Computed values

InGaZnO4 in the amorphous state, Ga atom (neighbours O at 1.84, 1.85, 1.87 and 1.93 Å; nearest metal Ga at 2.72 Å; 4.49 Å from the defect) at an O vacancy (charge +1; the missing O was bonded to 1 In and 2 Ga; nearest metals Ga at 2.2 Å, In at 2.3 Å, Ga at 2.9 Å, In at 2.9 Å and Zn at 3.6 Å)
functional: HSE06 on r2SCAN geometries
remark: a learned potential made the glass; this form is never the stable one in HSE06
s-orbital spin population in the atom's PAW sphere: 0.003 electrons
p component of the local spin magnetization in the PAW sphere: 0.004 electrons
l = 2 spin population in the atom's PAW augmentation sphere: 0.001 electrons